First-principles data

Compound & Symmetry & Case & Functional & Remark & Result \\
\hline
TiMoHfC3 & P3m1 & - & r2SCAN meta-GGA & without LO-TO splitting & highest phonon wavenumber at q = 0 (without LO–TO splitting) 726 1/cm \\
S₂SeSr₃ & No. 164 & - & TASK & - & m_h* (harmonic average over directions) 0.689 m_e \\
CoMo₃ & No. 71 & under uniaxial strain of +1% in the [001] direction, other dimensions fixed & HISS & - & calculated energy gap 0.0 eV \\
AgY₃ & No. 123 & - & DFT-LDA & - & mean density of states in a window of roughly ±0.4 eV centred on E_F 1.427 states/eV per atom \\
As₂GaIn₂Sb & No. 156 & -1.6% [0001] uniaxial strain & r2SCAN+SOC & - & mean density of states in a window of roughly ±0.2 eV centred on E_F 0.031 states/eV per atom; energy relative to the unstrained structure 2.221 meV atom⁻¹; longitudinal stress in uniaxial tension (+) or compression (−) -1.542 GPa \\
AuBa₂Si & No. 160 & - & OFR2 & - & formation enthalpy -0.6 eV per atom \\
NbNiPt & C2/c & +4.5% biaxial strain in the (001) plane, other dimensions held & AM05 & - & mean density of states in a window of roughly ±0.2 eV centred on E_F 0.776 states/eV per atom \\
MgSe₄Zn₃ & No. 215 & - & HISS+SOC & - & average electron effective mass 0.16 m_e \\
tetragonal KN3 & I4/mcm & -3% uniaxial strain along [100] & evGW0@PBEsol & - & calculated direct gap E_g,dir 7.539 eV \\
BeHgMnTe₃ & No. 44 & - & HSE06 hybrid DFT & not the ground state & net spin moment 0.8 Bohr magnetons per atom \\
Al₂PdY & No. 63 & - & HSE06 hybrid DFT & - & calculated energy gap 0.0 eV \\
Al₂BGaP₄ & No. 38 & - & DFT (PBEsol) & without LO-TO splitting & highest phonon wavenumber at q = 0 (without LO–TO splitting) 600 1/cm \\